Calculated properties

Crystal  Space group  Method  Net moment [μB per atom]
strontium palladium phosphide SrPd$_3$P$_2$  C2/m  DFT (r2SCAN)  0.00
strontium manganese chloride SrMnCl$_4$  P2/c  r²SCAN+U+rVV10  0.00
CaGe2O5  P-1  r²SCANh  0.00
iron titanium oxide Fe$_7$Ti$_5$O$_{18}$  P1  r²SCAN+U+rVV10  0.13
magnesium iridium oxide MgIrO$_4$  P2/c  DFT (r2SCAN)  0.00
niobium aluminum carbide Nb$_4$AlC$_3$  P6$_3$/mmc  DFT (r2SCAN)  0.00
Li-Ti-Ir-Al compound LiTiIrAl  F-43m  DFT (r2SCAN)  0.16
zirconium nitride Zr$_4$N$_3$  R-3m  DFT (r2SCAN)  0.00
scandium sulfate  R-3c  DFT (r2SCAN)  0.00
calcium indium sulfide Ca$_2$In$_2$S$_5$  P-3m1  optB86b-vdW  0.00
Ag-In compound AgIn$_3$  R-3m  DFT (r2SCAN)  0.00
MgCd2Te3  Imm2  r²SCAN+rVV10  0.00